First-principles data

Task: estimate the ωB97X-D3(BJ) result for the gas-phase protolysis MoO2(CH3O)Br + CH3OH → MoO2(CH3O)2 + HBr.
Answer: Mo-O bond length in the first product (bond formed by the reaction) 1.85 Å, Mo–O Mayer bond order in the first product (new bond) 0.89, Hirshfeld charge of Mo in the first product 1.00 e, interatomic distance R(H-Br) of the newly created bond in the second product 1.42 Å and Mayer bond order (MBO) of the newly formed H–Br bond in the second product 0.99